First-principles data

| formula | symmetry | case | method | remark | result | measured |
|---|---|---|---|---|---|---|
| Pd(111) at +1% strain, 150 °C | - | - | RPBE adsorption energies and vibrations in a desorption rate by detailed balance | - | T_des 506 K | - |
| Rb2UO4 (rubidium uranate) | I4/mmm | - | r²SCAN | - | V/N 19 Å3/atom | - |
| AgHg | Pmma | (001) surface, alternative termination | r²SCAN | - | work function Φ 4.4 eV | - |
| PrPt | Cmcm | (010) surface | r²SCAN | on (010), nearest to Pr and Pt | final-state energy for CH4 dissociation onto adjacent sites (r2SCAN) -0.04 eV | - |
| Cs2SbBr6 | Fm-3m | - | vdW-DF-cx | - | theoretical density 4.60 g cm⁻³; signed distance to the hull of all other phases (positive above) -17 meV per atom; Fermi-level density of states 0.39 per eV per atom | - |
| bulk Si + 1 As + 2 N + 1 H (q = +1, geometry 369576) | - | - | r²SCAN | - | relative energy (starting structure = 0) -0.73 eV | - |
| AlB2N3 | P-62m | - | r²SCAN+D4 | - | heat of formation -1.1 eV atom⁻¹ | - |
| CuIrO2 | R-3m | - | r²SCAN | - | magnetic moment 0.0 μ_B/atom | - |
| zabuyelite (Li2CO3) | C2/c | - | r²SCAN | - | heat of formation -2.0 eV atom⁻¹ | formation enthalpy -1215.9 kJ/mol (298 K) |
| OsPtSi | Pnma | - | r²SCAN | - | theoretical density 15.16 g cm⁻³; signed distance to the hull of all other phases (positive above) 184 meV per atom; cohesive energy per atom 6.48 eV atom⁻¹; Fermi-level density of states 0.59 per eV per atom | - |
| 600 °C-grown GaAs + 40% GaP alloy (anion share 0.4, Be dopant at 10^17.9 atoms/cm³) | - | - | r²SCAN | in holes, at the solubility limit | log10 of the maximum achievable doping in cm⁻³ 19.92 | - |
| LaPtP | I41md | (101) surface | r²SCAN+rVV10 | - | surface formation energy 1.5 J m⁻² | - |
| In2GaAs3 | I-4m2 | (116) surface | HSE06, with the vacuum from r²SCAN+rVV10 | - | ionization potential from the HSE06 hybrid functional 5.14 eV; depth of the HSE06 conduction band edge below the vacuum level at the most stable surface 4.39 eV | - |
| SrSnAs2 | P2/m | - | r²SCAN+rVV10 | - | theoretical density 5.05 g cm⁻³; signed distance to the hull of all other phases (positive above) 169 meV per atom; cohesive energy per atom 3.49 eV atom⁻¹; Fermi-level density of states 0.07 per eV per atom | - |
| Y2CuO2Cl3 | P21/m | spin polarisation off | r²SCAN+rVV10 | - | theoretical density 4.12 g cm⁻³; cohesive energy per atom 5.55 eV atom⁻¹ | - |
| Al/InP(110) interface with an interlayer of 2 atomic layers of MgS | - | - | r²SCAN | - | n-type barrier height φBn 0.535 eV | - |